1. trigonal Ga2Ti6C (P-3m1): r2SCAN width of the hyperbolic range of photon energy 0.00 eV, chroma C* 4, lightness L* 75, redness a* 3, yellowness b* 3, least plasma energy over polarisations 1.60 eV
2. VMnB3 (Cmcm): r2SCAN width of the hyperbolic range of photon energy 0.00 eV, chroma C* 3, lightness L* 78, redness a* 1, yellowness b* 3, least plasma energy over polarisations 2.44 eV
3. C15 Laves phase V2Ta: r2SCAN width of the hyperbolic range of photon energy 0.00 eV, chroma C* 1, lightness L* 83.8, redness a* -1, yellowness b* -1, least plasma energy over polarisations 3.33 eV
4. orthorhombic Bi2CuPd5 (Pmma): r2SCAN width of the hyperbolic range of photon energy 0.00 eV, chroma C* 3, lightness L* 80.1, redness a* 0.00, yellowness b* 3, least plasma energy over polarisations 3.21 eV
5. orthorhombic HfSb (Cmcm): r2SCAN width of the hyperbolic range of photon energy 0.00 eV, chroma C* 2, lightness L* 75, redness a* 1, yellowness b* 2, least plasma energy over polarisations 2.20 eV
6. tetragonal Mo5Ta6Ti (P4/mmm): r2SCAN+rVV10 width of the hyperbolic range of photon energy 0.00 eV, chroma C* 2, lightness L* 79, redness a* 0.00, yellowness b* 2, least plasma energy over polarisations 5.14 eV
7. tetragonal NiSbO4 (I41md): r2SCAN width of the hyperbolic range of photon energy 0.00 eV, chroma C* 9, lightness L* 42, redness a* -3, yellowness b* -8, share of sunlight that a flat surface absorbs 70 %
8. monoclinic Bi2SnIn2 (C2/m): r2SCAN+rVV10 width of the hyperbolic range of photon energy 0.00 eV, chroma C* 1, lightness L* 88.8, redness a* 0.00, yellowness b* 1, least plasma energy over polarisations 8.28 eV
9. orthorhombic Ga4Sc3 (Immm): r2SCAN+rVV10 width of the hyperbolic range of photon energy 0.00 eV, chroma C* 3, lightness L* 75, redness a* 2, yellowness b* 3, least plasma energy over polarisations 2.03 eV
10. Pd3B (C2/m): r2SCAN width of the hyperbolic range of photon energy 0.00 eV, chroma C* 11, lightness L* 79, redness a* 0.00, yellowness b* 11, least plasma energy over polarisations 5.78 eV
11. orthorhombic ZrGe2 (zirconium digermanide) (Cmcm): r2SCAN width of the hyperbolic range of photon energy 0.00 eV, chroma C* 2, lightness L* 79, redness a* 1, yellowness b* 1, least plasma energy over polarisations 2.14 eV
12. tetragonal Au2SmSi2 (I4/mmm): r2SCAN width of the hyperbolic range of photon energy 0.00 eV, chroma C* 1.1, lightness L* 76, redness a* 0.00, yellowness b* -1, least plasma energy over polarisations 5.13 eV
13. monoclinic Cr2Dy2C3 (C2/m): r2SCAN width of the hyperbolic range of photon energy 0.00 eV, chroma C* 1, lightness L* 69.9, redness a* 1, yellowness b* 0.0, least plasma energy over polarisations 1.61 eV
14. D019 SnFe3 (P63/mmc): r2SCAN width of the hyperbolic range of photon energy 0.00 eV, chroma C* 2, lightness L* 77, redness a* -1, yellowness b* -1, least plasma energy over polarisations 5.00 eV
15. orthorhombic Nb3ScC4 (Cmmm): r2SCAN width of the hyperbolic range of photon energy 0.00 eV, chroma C* 7, lightness L* 68, redness a* -3, yellowness b* -6, least plasma energy over polarisations 4.94 eV
16. tetragonal La2Te (I4/mmm): r2SCAN+rVV10 width of the hyperbolic range of photon energy 0.00 eV, chroma C* 19, lightness L* 79, redness a* -3, yellowness b* 19, least plasma energy over polarisations 2.14 eV
17. orthorhombic Sn2NiSr (Cmcm): r2SCAN width of the hyperbolic range of photon energy 0.00 eV, chroma C* 3, lightness L* 70.7, redness a* 3, yellowness b* -1, least plasma energy over polarisations 3.84 eV
18. tetragonal SnZrSm (I4/mmm): r2SCAN width of the hyperbolic range of photon energy 0.00 eV, chroma C* 6, lightness L* 74.4, redness a* 0.00, yellowness b* 6, least plasma energy over polarisations 2.27 eV
19. IrGa2 (Fddd): r2SCAN+rVV10 width of the hyperbolic range of photon energy 0.00 eV, chroma C* 10, lightness L* 72, redness a* 7, yellowness b* 7, least plasma energy over polarisations 4.54 eV
20. VCu (P21/m): r2SCAN width of the hyperbolic range of photon energy 0.00 eV, chroma C* 4, lightness L* 82, redness a* -2, yellowness b* 3, least plasma energy over polarisations 3.04 eV
21. orthorhombic Al3RhLi (Cmcm): r2SCAN+rVV10 width of the hyperbolic range of photon energy 0.00 eV, chroma C* 3, lightness L* 75, redness a* -1, yellowness b* 3, least plasma energy over polarisations 4.08 eV
22. hexagonal CrTiC2 (P63/mmc): r2SCAN width of the hyperbolic range of photon energy 0.00 eV, chroma C* 8, lightness L* 80, redness a* -1, yellowness b* 8.1, share of sunlight that a flat surface absorbs 42 %
23. tetragonal Ni2HfSi3 (I4/mmm): r2SCAN width of the hyperbolic range of photon energy 0.00 eV, chroma C* 4, lightness L* 77, redness a* 0.00, yellowness b* 4, least plasma energy over polarisations 2.39 eV
24. orthorhombic Cd3Na13 (Amm2): r2SCAN+rVV10 width of the hyperbolic range of photon energy 0.00 eV, chroma C* 2, lightness L* 94, redness a* 0.00, yellowness b* 2, least plasma energy over polarisations 3.44 eV
25. LiNb10O18 (P21/c): r2SCAN width of the hyperbolic range of photon energy 0.00 eV, chroma C* 10, lightness L* 62, redness a* -3, yellowness b* 9, least plasma energy over polarisations 0.81 eV
26. orthorhombic PtLiGe (Pnma): r2SCAN width of the hyperbolic range of photon energy 0.00 eV, chroma C* 6, lightness L* 81, redness a* -2, yellowness b* 6, least plasma energy over polarisations 3.93 eV
27. LiLa3Al2 (P-3m1): r2SCAN width of the hyperbolic range of photon energy 0.00 eV, chroma C* 3, lightness L* 80.2, redness a* 2, yellowness b* -3, least plasma energy over polarisations 1.82 eV
28. monoclinic VTe2 (vanadium(IV) telluride) (C2/m): r2SCAN+rVV10 width of the hyperbolic range of photon energy 0.00 eV, chroma C* 5, lightness L* 72, redness a* -2, yellowness b* 5, least plasma energy over polarisations 2.23 eV
29. monoclinic Zn3PtSr2 (Cm): r2SCAN width of the hyperbolic range of photon energy 0.00 eV, chroma C* 8, lightness L* 81, redness a* 1, yellowness b* 8, least plasma energy over polarisations 2.65 eV
30. Tm6Pd2Al (Immm): r2SCAN width of the hyperbolic range of photon energy 0.00 eV, chroma C* 2, lightness L* 79, redness a* 2, yellowness b* 1, least plasma energy over polarisations 1.51 eV
31. monoclinic Mo2Y2Si2C (C2/m): r2SCAN width of the hyperbolic range of photon energy 0.00 eV, chroma C* 3, lightness L* 76, redness a* -2, yellowness b* 2, least plasma energy over polarisations 2.06 eV
32. NaIn2Ga (P4/mmm): r2SCAN+rVV10 width of the hyperbolic range of photon energy 0.00 eV, chroma C* 1, lightness L* 95, redness a* 0.00, yellowness b* 1, least plasma energy over polarisations 8.79 eV